DFT results

With DFT-HSE06, we obtain for a substitutional As impurity at the N site (As_{N}) in sinoite (disilicon dinitride oxide) (remark: this charge state isn't settled) a shortest As–Si bond length, q = -3 of 2.19 Å and an As dopant offset from the lattice site at q = -3 of 2.26 Å.

With harmonic transition-state theory on optB88-vdW//rev-vdW-DF2, we obtain for the reaction SiH2SiH2* → 2 SiH2* on Si-terminated MnP-type RhSi(011) (axes b < a < c) (remark: the same calculation in rev-vdW-DF2 missed its lab check on barriers) a lg(k_fwd/s⁻¹) at 200 °C of 7.4, a lg(k_fwd/s⁻¹) at 300 °C of 8.5, a lg(k_fwd/s⁻¹) at 400 °C of 9.2 and a log10 of the reverse rate constant in s⁻¹ at 300 °C, per site at unit coverages of 4.9.

With RPBE ΔSCF on r²SCAN+rVV10 geometries, we obtain for an Al atom (bonded to 3 C, and to O of the surface) of intact adsorbed AlMe3 on Mo(110) surface with a 1/2 ML (2×1) oxygen overlayer in threefold sites (θ = 0.89 nm⁻²) (remark: not checked against measurements; at best metastable, as a reacted form is lower) a core-level Al 2p3/2 binding-energy shift (relative to Al bonded to 3 C in gaseous AlMe3, after adding the adsorbate-free surface's work function) of -1.50 eV.

Calculations on a neutral Re atom interacting with a neutral Hg atom in vacuum (lowest-energy state found, with respect to the isolated atoms) with scalar-relativistic ωB97M-V (remark: not checked against measurements; lacks spin-orbit coupling, which matters here) yield an interaction potential at an internuclear distance of 1.2 Å of 136.1 eV, an interaction potential at an internuclear distance of 1.3 Å of 89.56 eV, an interaction potential at an internuclear distance of 1.4 Å of 60.01 eV, an interaction potential at an internuclear distance of 1.5 Å of 40.93 eV, an interaction potential at an internuclear distance of 1.6 Å of 28.00 eV and an interaction potential at an internuclear distance of 1.8 Å of 13.08 eV.

Calculations on the reaction IrCp(CO)* → Ir(CO)* + (Cp)* on Ir(111) with optB88-vdW//rev-vdW-DF2 (remark: this method puts whole depositions too far uphill) yield a ΔrE for separately adsorbed species of 0.15 eV.

With dielectric-dependent range-separated hybrid r²SCAN, we obtain for In substituting for Bi in free-standing monolayer BiOCl a most stable charge state for EF at midgap of 0.00 e, a maximum stable defect charge q_max of 2 e and a most negative thermodynamically stable charge of -2 e.

With DFT-HSE06, we obtain for Mg on Si's site next to O on N's site in β-Si3N4 (space group P63/m) (in its lowest form at each charge) (remark: not checked against measurements) an E_f(strained) − E_f(unstrained) for q = -1 at EF = E_VBM, hydrostatic ΔV/V0 = -1.5% of 178 meV, an E_f(strained) − E_f(unstrained) for q = -1 at EF = E_VBM, hydrostatic ΔV/V0 = +1.5% of -182 meV, a change in defect formation energy at -2% biaxial strain in the (001) plane for charge state -1, with the Fermi level at the VBM of 226 meV, a change in defect formation energy at +2% biaxial strain in the (001) plane for charge state -1, with the Fermi level at the VBM of -310 meV, an E_form(ε = -1%) − E_form(ε = 0), uniaxial σ ∥ [100], q = -1, EF = EV, lowest-energy orientation of -9 meV and an E_form(ε = +1%) − E_form(ε = 0), uniaxial σ ∥ [100], q = -1, EF = EV, lowest-energy orientation of -89 meV.

With a mean-field microkinetic model on optB88-vdW//rev-vdW-DF2 (worse than guessing on published processes), we obtain for the three-step CpRu(CO)2Et/O2/NH3 thermal ALD process for Ru on Ru(0001) (doses: 10 Pa for 2 s then 100 Pa for 10 s then 100 Pa for 10 s, with 5 s purges) (remark: this model missed its lab check; the model has no sink for the precursor's carbon, so any that stays limits growth; near this end, the cycles swing, perhaps falsely, and their mean is taken) a minimum ALD-window substrate temperature (50–400 °C scanned) of 225 °C.

Calculations on the etch step (*Ge)3GeH + HCl(g) → (*Ge)3GeCl + H2(g) (HCl replacing H) on Ge(111), with one H on each top Ge atom (1.25 nm² cell) with HSE06-D3(BJ)//r²SCAN+rVV10 with a ωB97M-V cluster correction (remark: r2SCAN+rVV10 missed its lab check on barriers) yield an activation energy from the adsorbed state of 1.37 eV, a transition-state energy minus the sum of the isolated reactant energies of 1.24 eV, a reverse activation barrier with respect to the adsorbed final state of 1.98 eV and an overall activation energy (maximum energy rise from any state to any later state, desorption included) of 1.37 eV.

With r²SCAN-D4//ωB97X-D3(BJ), we obtain for the gas-phase dissociative ionization e⁻ + Al(SiMe3)Cl → AlCl⁺ + SiMe3 + 2 e⁻ (remark: not checked against measurements) a thermochemical threshold Eth(0 K) of 10.20 eV.

Calculations on a surface Si atom (bonded to 3 Si, and to C of the adsorbate; 0.4 Å below the adsorbate-free surface's top heavy atom) beside intact adsorbed COS on clean Si(100)-p(2×2) surface with asymmetric dimers (θ = 0.85 nm⁻²) with HSE06 ΔSCF on r²SCAN+rVV10 geometries (remark: its lab check passed, but had no case like this; partly dissociated, with a bond stretched by over 18%) yield a Si 2p3/2 binding energy (referenced to the vacuum level of the adsorbate-free surface, calibrated to one measured line) of 104.58 eV and a Si 2p3/2 core-level shift with respect to the substrate line of 0.29 eV.

Calculations on the reaction Cu(dmap)2* → Cu(CH3N(CH3)CH2C(CH3)O)(dmap)* + H* on Cu(111) (dmap: 1-dimethylamino-2-propoxide) with rev-vdW-DF2 (remark: this method missed its lab check) yield an ETS − EIS, with the adsorbed reactant as initial state of 0.81 eV and an apparent activation energy relative to the gas-phase reactant of -1.44 eV.

With HSE06-D3(BJ)//r²SCAN+rVV10, we obtain for the reaction O-H* + MoCl5 → O-MoCl4* + HCl at a full inhibitor layer of trimethoxy(propyl)silane (bound by Si(nPr)(OMe)3 + H* → SiC5H13O2* + CH4O; 2.3 per nm²) on hydroxylated m-ZrO2(-111) with 4.5 bridging OH/nm² (1.33 nm² surface unit cell) (remark: not checked against measurements; a product has no bond to the surface, and might desorb; a surface atom is drawn up, over an unknown barrier; other bonds change too) a reaction energy to the adsorbed products, relative to the separated reactants of -0.89 eV and an overall reaction energy, separated reactants to separated products of -0.40 eV.

With transition-state theory on CCSD(T)//PBE0-D3(BJ), we obtain for the gas-phase reaction BiF3 + NH3 → BiF2(NH2) + HF (remark: not checked against measurements; the saddle lies below the separated products; the barrier from the reactants' complex may be much higher) a log10 of the reaction frequency per molecule (s⁻¹) in 100 Pa of co-reactant at 200 °C of 1.8, a log10 of the reaction frequency per molecule (s⁻¹) in 100 Pa of co-reactant at 300 °C of 2.0 and a log10 of the reaction frequency per molecule (s⁻¹) in 100 Pa of co-reactant at 400 °C of 2.2.

Calculations on polar orthorhombic (Pca21) ZrO2 with Gd on 12.5% of the cation sites and compensating vacancies on 3.12% of the O sites (stress-free, one quasi-random Zr28Gd4O62 cell) with r²SCAN+rVV10 (remark: a more distorted form of the stress-free polar phase is lower) yield an average AIM (Bader) charge of Gd of 2.21 e, an average AIM (Bader) charge of Zr of 2.68 e and an average AIM (Bader) charge of O of -1.35 e.

Calculations on the aqueous conversion of [Cu(C7H3NO4)(H2O)]⁻ (distorted T-shaped, singlet, ligand bound by 1 carboxyl O and 1 ring N) to [Cu(C7H3NO4)(H2O)]⁻ (square planar, singlet, ligand bound by 2 carboxyl O and 1 ring N) (ligand, in any protonation state: dipicolinate) with PBE0-D3(BJ)/SMD//B3LYP-D4 with no outer waters (remark: not checked against measurements) yield a standard free energy change ΔG° at 25 °C of -2.4 kJ/mol.